Task: estimate the HSE06 hybrid DFT result for K on W's site in 2H-WS2 (P63/mmc) (remark: not converged with the cell's size; a lower state may be missing; unreliable, as a larger cell changes the relaxation energy greatly).
Answer: E$_{rel}$ (e⁻ capture at q = -1) 0.13 eV and mean phonon energy ħω for electron capture at q = -1 22 meV

Q: What does DFT (PBEsol) give for Ni diffusion along the (10-12)[1-210] symmetric tilt grain boundary in hcp Ru (remark: the same calculation in r2SCAN missed its lab check)?
A: The Arrhenius activation energy for diffusion along [1$\bar{2}$10], including any point-defect formation term is 4.15 eV and the Arrhenius activation energy for diffusion along [10$\bar{1}$$\bar{1}$], including any point-defect formation term is 4.30 eV.

Q: What does HSE06 hybrid DFT give for the In–N complex (In$_{Hf}$–N$_{O}$) in monoclinic hafnium oxide (P2$_{1}$/c) (charge -1, spin 1/2, on the O site with 3 Hf at a mean 2.08 Å, about C1 symmetry, nucleus: N with 2 Hf at 2.10 to 2.16 Å and 1 In at 2.11 Å, part of the defect and with the most spin) (remark: this charge is never the stable one)?
A: The ¹⁴N isotropic hyperfine coupling constant is 20.2 MHz, the nitrogen-14 anisotropic hyperfine parameter (A∥ − a)/2 is 37.8 MHz, the C$_{Q}$(¹⁴N) is 6.09 MHz, the asymmetry of the EFG tensor is 0.34, the local spin population from Voronoi analysis is 0.880 electrons and the PAW-sphere s spin population of the atom is 0.018 electrons.

Q: What does r2SCAN+rVV10//rev-vdW-DF2 give for the reaction AlF2I* → AlF2* + I* on Al-terminated NiAl(100) (remark: the same calculation in rev-vdW-DF2 missed its lab check)?
A: The barrier height from the adsorbed reactant to the transition state is 0.14 eV and the apparent activation energy relative to the gas-phase reactant is -3.02 eV.